| formula | space group | case | measured | functional | remark | result |
|---|---|---|---|---|---|---|
| angelellite (Fe<sub>4</sub>As<sub>2</sub>O<sub>11</sub>) | P-1, No. 2 | neutral iron-site vacancy (V<sub>Fe</sub>) (site 2 of 2), supercell of 34 atoms | - | DFT-HSE06 | not the ground state | theoretical maximum bandgap in the neighbourhood of the Fermi energy 1.275 eV; theoretical energy separation between the highest filled and lowest empty states 1.275 eV; net magnetic moment of the simulation cell (spin only) 32 μ_B; largest local magnetic moment (spin contribution) 4.153 μ_B |
| Ba2NiO4 | I4/mmm | (001) surface, 6.4 Å film | - | DFT-r2SCAN | - | density of electronic states g(E) within roughly 0.2 eV on either side of the Fermi level 0.893 states/eV per atom |
| LuSn2 | Cmcm | (001) surface, 4.3 Å film | - | r2SCAN+SOC | - | density of electronic states g(E) within roughly 0.2 eV on either side of the Fermi level 0.213 states/eV per atom |
| B1 YN | - | gold replacing yttrium (Au<sub>Y</sub>), 1 out of 16 | - | SevenNet-l3i5 (machine-learned potential) | - | ΔE<sub>sub</sub> 6.55 eV |
| Ir<sub>2</sub>CoZn | I-4m2, No. 119 | - | - | DFT-PBEsol | - | V/N 12.8 Å³ per atom |
| Ag4In4Se5S3 | P1 | - | - | WC | doubtful: it includes the strain energy of another functional's geometry | ΔH<sub>f</sub> -0.38 eV per atom |
| Ni5Ga2Si | I4/mmm | (100) surface, 9.1 Å film | - | r2SCAN+rVV10 | doubtful: it includes the strain energy of another functional's geometry | surface energy per unit area 2.06 J/m² |
| AgI | P6<sub>3</sub>mc, No. 186 | neutral silver-site vacancy (V<sub>Ag</sub>) (site 2 of 2), supercell of 32 atoms | undoped AgI (phase not stated): band gap 2.8 eV (298 K) | r2SCAN+D3(BJ)-ATM | - | theoretical maximum bandgap in the neighbourhood of the Fermi energy 2.013 eV; theoretical energy separation between the highest filled and lowest empty states 0.000 eV |